According to PBE, rhombohedral ScAlO₃ (R3c, no. 161) has a calculated smallest direct gap of 4.819 eV. At the Tersoff (force field) level, trigonal Ge₅Si₃ (P3m1, no. 156) (biaxially strained by +1.2% in the (0001) plane) shows a V/N of 22.0 Å3/atom.